Computed values

DFT (r2SCAN) predicts that monoclinic InSn3 (P2_1/m, No. 11) has a volume of 28.5 Å^3/atom. DFT (r2SCAN) predicts that tetragonal TiNbZn6 (P4/mmm, No. 123) has an average QTAIM charge of Ti of 1.25 e, an average QTAIM charge of Nb of 0.82 e and an average QTAIM charge of Zn of -0.34 e. DFT (r2SCAN) gives rhombohedral V7Fe6 (R-3m, No. 166) a density of states at the Fermi energy of 0.85 per eV per atom. DFT (r2SCAN) gives orthorhombic SrAu3Zn2 (Cmcm, No. 63) a reflectance dip wavelength of 730 nm and a reflectance at the dip of 66 %.